Calculated properties

formula & case & functional & result \\
\hline
Ge(100)-(2×1):H with one H per dimer atom & reaction Ge-H* + SiH3Cl → Ge-SiH2Cl* + H2, 1.28 nm² of surface per supercell & r²SCAN+rVV10 & d_Si-Ge (new bond, product state) 2.38 Å \\
otherwise H-passivated Si(001)-2×1 surface with rebonded SB steps & reaction SiH4(g) → SiH3* + H* (dissociative adsorption; SiH3 goes to the Ge atom and H to the Si atom) at two neighbouring rebonded atoms at a step's foot (bare Si and bare Ge), slab model with a 4.73 nm² lateral cell & r²SCAN+rVV10 & r(Si-Ge), bond formed, in the product geometry 2.37 Å; r(H-Si), bond formed, in the product geometry 1.49 Å \\